Computed values

BaAs2Te2Se6 in P-1
functional: r²SCAN
orientationally averaged effective hole mass (harmonic average): 0.478 m0

Co3Pt(100) surface in I4/mmm, tetragonal, film 3.6 angstroms in thickness
functional: r²SCAN
average DOS within approximately ±0.2 eV of the Fermi level: 0.644 states/eV per atom
degree of spin polarisation around EF: -64.06 %
maximum local spin moment: 2.074 Bohr magnetons

La4SnPTe2 in P2/m, monoclinic
functional: r²SCAN
length of lattice vector a: 7.836 Å
cell length b: 4.522 Å
lattice constant c: 7.947 Å

Nb3CrAl2C2(11-20) surface in P3m1, trigonal, film 7.6 angstroms in thickness
functional: GGA-PBEsol
specific surface energy: 2.82 J/m²

LaCu2Si2 in Fmmm, orthorhombic
functional: r²SCAN
average DOS within approximately ±0.4 eV of the Fermi level: 0.266 states/eV per atom
isotropic shear modulus μ (Hill approximation): 73.02 GPa
E_Hill: 180.4 GPa
Poisson's ratio (Voigt–Reuss–Hill average): 0.235
longitudinal sound velocity vl (polycrystalline): 5.792 km/s
shear sound speed (polycrystalline): 3.409 km/s

Ca4Hf4O11 in Pm, Nb substituting for Hf (6-fold site), 1 in 8
functional: r²SCAN
computed maximum gap around the Fermi energy: 2.838 eV
computed HOMO-LUMO gap: 0.139 eV

Sc3RhNi2Si3 in Amm2, orthorhombic
functional: GGA-PBEsol
optical reflectivity at a wavelength of 589 nm: 47.84 %
589 nm refractive index: 3.329
extinction coefficient κ (λ = 589 nm): 2.605
193 nm refractive index: 1.692
extinction coefficient κ (λ = 193 nm): 2.054

AuAsS4 in P-1, triclinic, neutral Va(Au) center (site 1 of 2), calculated in a cell of 36 atoms
functional: rVV10
net spin magnetisation per cell: 1 Bohr magnetons
maximum local spin moment: 0.201 Bohr magnetons